Q: What does r²SCAN on r²SCAN+rVV10 geometries give for a surface Ru atom (bonded to 6 Al and 4 Ru, and to C and Al of the adsorbate; 0.2 Å above the adsorbate-free surface's top heavy atom) beside intact adsorbed AlMe2Cl on bare RuAl (110) substrate (coverage 1.00 per nm²) (remark: at best metastable, as a reacted form is lower)?
A: The ground-state QTAIM charge of Ru is -1.86 e and the Bader charge on core-ionised Ru, counting the hole's positive charge is -1.60 e.

Q: What does scalar-relativistic r²SCAN give for the magnesium–tellurium neutral-atom pair in isolation (lowest electronic state found, relative to the separate atoms) (remark: not checked against measurements; the basis may hold a barely bound electron too tightly)?
A: The potential energy of interaction with the atoms 0.4 Å apart is 2232.8 eV.

Task: estimate the RPBE//rev-vdW-DF2 result for AlF3 adsorbed on Al/Co-terminated CoAl(110) (remark: the same calculation in rev-vdW-DF2 missed its lab check).
Answer: surface binding energy of the adsorbate, Eb (negative if bound) -1.21 eV and formation energy relative to Al(s), HF(g) and H2(g) -4.72 eV

Task: estimate the RPBE + transition-state theory with r²SCAN vibrations result for the Al vacancy on Al-terminated CsCl-type NiAl(111) (ideal cut, lowest-energy termination) (remark: the same calculation in r2SCAN missed its lab check on pure metals' adatoms; this ideal face wouldn't be stable in equilibrium).
Answer: log10[D_defect (cm²/s)] at T = 300 °C -10.2, log10 surface mass diffusivity δD [cm³/s], stoichiometric crystal, 100 °C -27.5, log10 surface mass diffusivity δD [cm³/s], stoichiometric crystal, 300 °C -21.1 and log10 surface mass diffusivity δD [cm³/s], stoichiometric crystal, 400 °C -19.3

Q: What does rev-vdW-DF2 give for SiH adsorbed on Rh(111) (1.01 nm² cell)?
A: The average formation energy per adsorbate with respect to SiH4 and H2 gases, 15.9 adsorbates/nm² is -0.91 eV.

Task: estimate the rev-vdW-DF2 result for a pseudomorphic Re overlayer on Pd(100) (remark: the same calculation in r2SCAN+rVV10 missed its lab check on wetting; the program warned about an electronic state).
Answer: ΔEf (ML 3) per atom vs. unstrained bulk metal 0.05 eV

Task: estimate the HSE06-D3(BJ)//r²SCAN+rVV10 result for the reaction Ni(CH3)2* → Ni(CH3)2(g) at the added Ni atom (originally bonded to 4 Cl) on NiCl2(10-14) with one added NiCl2 unit (1.44 nm² cell) (remark: not checked against measurements; another spin state is close in energy).
Answer: energy change on desorption of the etch product 1.55 eV

Task: estimate the LAK + Boltzmann transport with a constant relaxation time result for Ir5Mg2B2As (P4/mbm, no. 127) (r2SCAN structure) (remark: the same calculation in r2SCAN missed its lab check on Hall coefficients for a constant mean free path; may not be converged; so anisotropic that a polycrystal's value can lie far from the mean).
Answer: ordinary RH (B ∥ a, B → 0, 295 K) 1.02 ×10⁻¹⁰ m³/C, ordinary Hall resistivity per unit field ρH/B at 295 K for weak B along c (negative for electron-like conduction) -6.22 ×10⁻¹⁰ m³/C and low-field ordinary Hall constant at 295 K, averaged over field directions (positive if hole-like) -1.39 ×10⁻¹⁰ m³/C